DFT results

Ba2 Cl1 P1 (space group R-3m, rhombohedral), +3% biaxial strain in the (10-10) plane
functional: AM05
total energy per atom referenced to zero strain: 9.931 meV atom⁻¹
half-trace of the in-plane stress tensor (compression negative): 1.436 GPa

ordered Sb₂S₁.₅Se₁.₅ (space group Pm, monoclinic), +0.5% uniaxial strain along [010]
functional: PBE+D3(BJ)
mh* (harmonic average over directions): 0.506 m0
total energy per atom referenced to zero strain: 0.126 meV atom⁻¹
uniaxial tensile stress (negative in compression): 0.348 GPa

antiperovskite Sc₃InN (space group Pm-3m, cubic)
functional: DFT (PBEsol)
density of states within about 0.2 eV of the Fermi energy: 0.460 states/eV per atom

Pb2Hg3S5 (space group I-4m2), -2% biaxial strain in the (001) plane
functional: DFT (PBEsol)
calculated lowest direct band-gap energy E_dir: 0.533 eV

Hf2ZrTiS8, sheet
functional: HSEsol
calculated VBM–CBM gap: 1.47 eV

O1 Sb2 Sr4 (space group I4/mmm, tetragonal), on the lattice of Ba4Sb2O
functional: HSE06@PBE
calculated lowest direct band-gap energy E_dir: 1.669 eV

Ge2BiAsTe5 (space group P3m1), P3m1 order with 40% unlike pairs
functional: LAK
calculated VBM–CBM gap: 0.00 eV

ordered Sn₀.₃Si₀.₇ (space group Imm2, orthorhombic)
functional: DFT (PBEsol)
ΔHf: 0.11 eV/atom

MgSn2ZnO4 (space group Pmmm)
functional: DFT (PBE)
ΔHf: -1.22 eV/atom

lithium osmium oxide (LiOsO₃) (space group R-3c, rhombohedral)
functional: hybrid DFT (HSE06)
calculated VBM–CBM gap: 0.00 eV

NaLiGe2 (space group Imm2)
functional: DFT (PBE)
atomic volume: 27.3 A^3/atom

MgS (space group F-43m)
functional: PET-OMat-S (machine-learned potential)
ΔHf: -1.42 eV/atom
measured: MgS (Fm-3m): formation enthalpy -346 kJ/mol (298.15 K)